Calculated properties

amorphous As2Se3 network, reaction As-As + HF → As-F + H-As of one molecule with one As-As bond, at one 2.57 Å bond picked for a low transition state, with the attacked As bonded to 2 Se and 1 As, and the leaving As to 2 Se and 1 As at angles of 93° and 104° to the bond, in the product by r2SCAN+rVV10 (remark: a learned potential made the glass) => Bader atomic charge Q of the attacked arsenic centre 1.00 e, Bader effective charge of the departing As atom 0.61 e, partial charge (Bader) on the molecule's F -0.72 e, Bader charge on the transferred H atom -0.22 e